ωB97M-V//PBE0-D3(BJ) run on gaseous Cr(CO)3 (remark: a ground state's spin is unsure) finished: energy of the singlet relative to the quintet = 16.8 kJ/mol, triplet energy relative to the quintet = 45.1 kJ/mol